Simulation summary

Formula & Symmetry & System & Theory & Result \\
\hline
Si₃CGe₂ & I-4m2 & substitutional phosphorus on the carbon site (P_C), 1 in every 5 substituted & LDA & electronic DOS in a window of about ±0.4 eV centered on the Fermi energy 0.157 states/eV per atom \\
Ta₄Nb₂CN₅ & Pm & - & PBEsol & electronic DOS in a window of about ±0.4 eV centered on the Fermi energy 0.133 states/eV per atom \\
Ti₂PtAu & P4/mmm & neutral platinum-on-titanium antisite defect (Pt_Ti), simulation box of 32 atoms & PBEsol & electronic DOS in a window of about ±0.4 eV centered on the Fermi energy 1.072 states/eV per atom \\
ordered Hf₀.₂₅Zr₀.₇₅N & Imm2 & - & rev-vdW-DF2 & electronic DOS in a window of about ±0.4 eV centered on the Fermi energy 0.267 states/eV per atom \\
TaNb₂Ru₉ & P4/mmm & - & PBE & electronic DOS in a window of about ±0.4 eV centered on the Fermi energy 1.142 states/eV per atom \\
pyrite-type PtSb2 & Pa-3 & neutral N interstitial, 24-atom cell & r2SCAN & electronic DOS in a window of about ±0.4 eV centered on the Fermi energy 0.225 states/eV per atom \\
Ti7CN6 & R-3m & Zr substituting for Ti (site 4 of 4), 14.3% Zr & PBEsol & electronic DOS in a window of about ±0.4 eV centered on the Fermi energy 0.366 states/eV per atom \\
Pt₂Al₃ & P-3m1 & at a (0001) biaxial strain of -0.8% & PBE & electronic DOS in a window of about ±0.4 eV centered on the Fermi energy 0.184 states/eV per atom \\
EuF₂ (europous fluoride) & Fm-3m & substitutional oxygen on the fluorine site (O_F), 1 in every 16 substituted & PBEsol & electronic DOS in a window of about ±0.4 eV centered on the Fermi energy 0.396 states/eV per atom; degree of spin polarisation around E_F 98.35 %; total magnetization of the cell 55 μ_B; largest single-site spin moment (m_max) 6.609 μ_B \\
ordered NbWS₁.₅Se₂Te₀.₅ & Cm & - & rev-vdW-DF2 & electronic DOS in a window of about ±0.4 eV centered on the Fermi energy 0.519 states/eV per atom; enthalpy of mixing ΔH_mix from the Cm end members W₄S₃Se₄Te and Nb₄S₃Se₄Te 0.381 meV/atom \\
CaPt5 & P6/mmm & - & revPBE & electronic DOS in a window of about ±0.4 eV centered on the Fermi energy 0.714 states/eV per atom \\
Hf2ZrTi2N5 & C2/m & - & PBEsol & electronic DOS in a window of about ±0.4 eV centered on the Fermi energy 0.385 states/eV per atom \\
TiPtSe2Te2 & - & sheet & PBE & electronic DOS in a window of about ±0.4 eV centered on the Fermi energy 0.397 states/eV per atom \\
Ti₂HfCN₂ & Imm2 & neutral titanium vacancy (V_Ti) (site 2 of 2), simulation box of 30 atoms & r2SCAN & electronic DOS in a window of about ±0.4 eV centered on the Fermi energy 0.268 states/eV per atom \\
ordered Sn₀.₇₅Ge₀.₂₅ & P-4m2 & neutral tin-on-germanium antisite defect (Sn_Ge), 32-atom supercell at -1.6% (001) epitaxial strain & PBE & electronic DOS in a window of about ±0.4 eV centered on the Fermi energy 0.103 states/eV per atom \\
Ti₂Ag & I4/mmm & at a (001) biaxial strain of +2% & LDA & electronic DOS in a window of about ±0.4 eV centered on the Fermi energy 0.718 states/eV per atom \\